Calculated properties

decomposition of SiH2Cl* into SiH2* and Cl* over Si/Ti-terminated TiSi2(131) in the C54 phase (lattice constants ordered a < b < c) | rev-vdW-DF2 (remark: this method missed its lab check) | forward barrier E_a,fwd, referenced to the adsorbed reactant: 0.06 eV
splitting of Al(CH3)F2* into co-products AlF2* and CH3* on the (111) face of molybdenum | optB88-vdW//rev-vdW-DF2 (remark: the same calculation in rev-vdW-DF2 missed its lab check) | forward barrier E_a,fwd, referenced to the adsorbed reactant: 0.64 eV | transition-state energy relative to the gas-phase reactant: -2.30 eV
Al(N(CH3)2)2Cl(ad) → Al(N(CH3)2)Cl(ad) + N(CH3)2(ad) on IrAl(110) (Al/Ir-terminated) | optB88-vdW//rev-vdW-DF2 (remark: the same calculation in rev-vdW-DF2 missed its lab check) | forward barrier E_a,fwd, referenced to the adsorbed reactant: 0.88 eV | transition-state energy relative to the gas-phase reactant: -2.26 eV
CH2NH* dissociation to CHNH* and H* on the Mo/N termination of β-Mo2N(001) | r²SCAN+rVV10//rev-vdW-DF2 (remark: the same calculation in rev-vdW-DF2 missed its lab check) | forward barrier E_a,fwd, referenced to the adsorbed reactant: 0.43 eV | transition-state energy relative to the gas-phase reactant: -2.28 eV
dissociation of adsorbed W(CH3)Br into adsorbed W(CH3) and Br on W(110) | optB88-vdW//rev-vdW-DF2 (remark: the same calculation in rev-vdW-DF2 missed its lab check) | forward barrier E_a,fwd, referenced to the adsorbed reactant: 0.50 eV
CHNH2_ads → CHNH_ads + H_ads step on the Ru/Si-terminated surface of CsCl-type RuSi(110) | optB88-vdW//rev-vdW-DF2 (remark: the same calculation in rev-vdW-DF2 missed its lab check) | forward barrier E_a,fwd, referenced to the adsorbed reactant: 1.18 eV
splitting of adsorbed SiO into oxygen and silicon adatoms on the nickel-terminated (100) face of delta-phase Ni2Si (axes chosen so that b < a < c) | rev-vdW-DF2 (remark: this method missed its lab check) | forward barrier E_a,fwd, referenced to the adsorbed reactant: 0.75 eV | transition-state energy relative to the gas-phase reactant: -1.72 eV
dissociation of adsorbed CH3NC(CH3)NCH2 into adsorbed CH3NC(CH3)NCH and H on Ru(10-15) | RPBE//rev-vdW-DF2 | forward barrier E_a,fwd, referenced to the adsorbed reactant: 1.25 eV | transition-state energy relative to the gas-phase reactant: -1.07 eV
reaction Mo((CH3)3CN)2(N(CH3)2)* → Mo((CH3)3CN)(N(CH3)2)* + (CH3)3CN* on Si-terminated Mo3Si(110) | optB88-vdW//rev-vdW-DF2 (remark: the same calculation in rev-vdW-DF2 missed its lab check) | forward barrier E_a,fwd, referenced to the adsorbed reactant: 0.83 eV
the reaction Pt(CH2CHCH2)(CH2CCH2)* → Pt(CH2CHCH2)* + CH2CCH2* on Pt(111) | rev-vdW-DF2 (remark: this method missed its lab check; the saddle has no imaginary mode on a rigid slab) | forward barrier E_a,fwd, referenced to the adsorbed reactant: 0.31 eV
dissociation of adsorbed CH2CHOH into adsorbed CH2COH and H on Rh(111) | r²SCAN+rVV10//rev-vdW-DF2 (remark: the same calculation in rev-vdW-DF2 missed its lab check; the slab's lower magnetic state isn't used) | forward barrier E_a,fwd, referenced to the adsorbed reactant: 0.40 eV | transition-state energy relative to the gas-phase reactant: -1.21 eV
SiH3OCH(CH2N(CH3)2)(CH3)* → SiH3* + dmap* on the Ni/Si-terminated NiSi(111) surface, dmap: 1-dimethylamino-2-propoxide | RPBE//rev-vdW-DF2 (remark: the path may rise further; it probably has a faster way to split; only an estimate, as no saddle converged; the reactant is unbound in this method, so this means little) | forward barrier E_a,fwd, referenced to the adsorbed reactant: 0.82 eV